First-principles data

At the DFT-r2SCAN level, interstitial C near the interface of SiO2 on 4H-SiC(11-20) (1.3 Å into the amorphous SiO2 from interface 2, bonded to 1 C + 1 H + 1 O + 1 Si at charge +2, bonded to 1 O + 2 Si at charge -2) (remark: one site in one model; one charge is only metastable; the defect moves or rebonds away from this site; the same calculation in HSE06 missed its lab check) shows a transition level above valence band of 4H-SiC (+1/0) of -0.01 eV.